Calculated properties

GGA-PBE gives W_Ta in scandium orthotantalate (Cmmm, #65) (-3% (100) epitaxial strain ({110} in tetragonal indexing), dopant fraction 1/4) (remark: doubtful: it includes the strain energy of another functional's geometry) a substitutional energy of 3.12 eV.